DFT results

formula  symmetry  method  remark  result
Fm-3m HfN(100) on C2/m Lu2Si2O7(110), fit 2  -  r2SCAN+rVV10 with HSE06 band edges  this method failed a lab check: a barrier's change between two metals on one substrate  electron barrier 1.30 eV; hole barrier 5.43 eV
P4/nmm LaCuOS(001) on Pnma Sb2Se3(100), fit 2  -  r2SCAN+rVV10 with HSE06 band edges  -  valence offset (film less substrate) 0.706 eV; conduction offset (film less substrate) 2.22 eV
hexagonal Be (0001) on cubic TiC (100)  -  r2SCAN+rVV10  -  work of separation 2.42 J/m²; shortest distance across 1.78 Å; contact potential 0.788 eV
rhombohedral Y2C (0001) on trigonal PtSe2 (0001)  -  r2SCAN+rVV10  -  work of separation 2.88 J/m²; shortest distance across 2.92 Å; contact potential -1.07 eV
hexagonal Mg (10-10) on α-MoB (001)  -  r2SCAN+rVV10  -  work of separation 2.46 J/m²; shortest distance across 2.20 Å; contact potential -1.05 eV
Ba3Ga4O9  P-1, triclinic  r2SCAN  -  density 5.17 g/cm³; energy above competing phases -19 meV/atom; cohesive energy 5.22 eV/atom
P-3c1 Mg4Nb2O9(0001) on F-43m BeSe(110)  -  r2SCAN+rVV10  -  work of separation 0.379 J/m²; shortest distance across 2.72 Å; interface dipole -0.0966 eV
GaAs0.9375Sb0.0625/Ge heterojunction, strained to GaAs0.875Sb0.125 (110)  -  HSE06 with spin–orbit coupling  this method failed a lab check: barrier for electrons  electron barrier from the first layer into the second 0.0121 eV